Calculated properties

At the r2SCAN level, YMgZn3 (No. 63) shows a reflectance at 450 nm of 53 %, a reflectance at 550 nm of 63 %, a reflectance at 633 nm of 66 % and a reflectance at 650 nm of 67 %.
At the r2SCAN level, Ti2Zn3Ga3 (No. 47) shows a reflectance at 450 nm of 48 %, a reflectance at 550 nm of 52 %, a reflectance at 633 nm of 50 % and a reflectance at 650 nm of 50 %.
At the r2SCAN level, YMgPt2P2 (No. 194) shows a reflectance at 450 nm of 31 %, a reflectance at 550 nm of 44 %, a reflectance at 633 nm of 58 % and a reflectance at 650 nm of 59 %.
At the r2SCAN level, TiNiSi-type YbPdSb shows a reflectance at 450 nm of 41 %, a reflectance at 550 nm of 37 %, a reflectance at 633 nm of 35 % and a reflectance at 650 nm of 36 %.